Task: estimate the r2SCAN meta-GGA result for germanium (space group Fd-3m) with a substitutional carbon concentration of 1.4×10²¹ atoms/cm³ (3.12 at.%) (periodic dopant array, charge state q = 0, cell fixed to the undoped r2SCAN lattice, local symmetry -43m) (remark: not checked against measurements).
Answer: interatomic distance from C averaged over its first nearest neighbors (1NN) 2.118 Å, displacement of the C atom from its ideal lattice site 0.00 Å and average first-nearest-neighbor (1NN) distance at the host site prior to substitution 2.458 Å